{"compound": "InAl₂P₂Bi", "space_group": "No. 156", "system": "same cell size and shape as InAl₂P₂Sb", "method": "HISS", "calculated bandgap [eV]": 0.00}
{"compound": "HfMoV4", "space_group": "F-43m", "method": "HISS+SOC", "mean density of states in a window of roughly ±0.2 eV centred on EF [states/eV per atom]": 0.888}